compound  symmetry  case  functional  remark  result
HfTi2Te6  P-31m  biaxial ε∥ = -1.2%, (0001) plane  HSE06+D3(BJ)  doubtful: the average over energy may be far from the value at the Fermi level itself, and can even change the other way  density of states within about 0.2 eV of the Fermi level 0.248 states/eV per atom
AgZn5  Cmmm  -1.5% uniaxial strain along [010]  hybrid DFT (HSE06)  -  density of states within about 0.2 eV of the Fermi level 0.275 states/eV per atom; energy relative to the unstrained cell 0.552 meV/atom; uniaxial stress, positive in tension -1.117 GPa
VRhCoNi  Pmmm  -  PBEsol+SOC  -  density of states within about 0.2 eV of the Fermi level 0.623 states/eV per atom; largest spin moment on one atom 0.721 μB; largest orbital moment on one atom, in size 0.035 μB
Zr5N4  R-3m  -  HLE17  -  density of states within about 0.2 eV of the Fermi level 0.523 states/eV per atom
B11 TiAu  P4/nmm  -  HSEsol  -  density of states within about 0.2 eV of the Fermi level 0.391 states/eV per atom; mean Fermi velocity 5.772 10⁵ m/s
NiAgBi4  P4/mmm  -  DFT-LDA  -  density of states within about 0.2 eV of the Fermi level 0.413 states/eV per atom
AuCu2Li  I-4m2  biaxial ε∥ = +2.4%, (110) plane  optB88-vdW  -  density of states within about 0.2 eV of the Fermi level 0.271 states/eV per atom; mean Fermi velocity 9.728 10⁵ m/s; energy relative to the unstrained cell 7.469 meV/atom; mean in-plane stress, positive in tension 3.718 GPa
WTi2Ge2Si4  C2/m  -  MS-B86bl  -  density of states within about 0.2 eV of the Fermi level 0.428 states/eV per atom
SrLa4Mg  P4/mmm  -  HISS  -  density of states within about 0.2 eV of the Fermi level 1.123 states/eV per atom
InB3N3Sb  P3m1  -  rMS-RPBEl  -  density of states within about 0.2 eV of the Fermi level 0.091 states/eV per atom
ScTiMn4  F-43m  up-up-down-down spin configuration  BLYP  doubtful: the cell isn't fully relaxed  density of states within about 0.2 eV of the Fermi level 1.432 states/eV per atom; largest spin moment on one atom 0.647 μB; energy relative to the parallel start 13.11 meV per Mn atom
Zr3Ir2RhGa3  P-62m  -  DFT (r2SCAN)  -  density of states within about 0.2 eV of the Fermi level 0.472 states/eV per atom
C11b Cr2Al  I4/mmm  +1.5% [001] uniaxial strain, lateral dimensions fixed  hybrid DFT (HSE06)  -  density of states within about 0.2 eV of the Fermi level 0.452 states/eV per atom; mean Fermi velocity 5.048 10⁵ m/s
La2Zn5Al3  P-4m2  at 4.5 GPa  DFT (PBEsol)  doubtful  density of states within about 0.2 eV of the Fermi level 0.384 states/eV per atom
La3Pb4  Immm  -  DFT (r2SCAN)  -  density of states within about 0.2 eV of the Fermi level 0.631 states/eV per atom
Co2Ag  I4/mcm  -  DFT (PBEsol)  -  density of states within about 0.2 eV of the Fermi level 0.953 states/eV per atom; spin polarisation near the Fermi level -66.57 %; largest spin moment on one atom 1.740 μB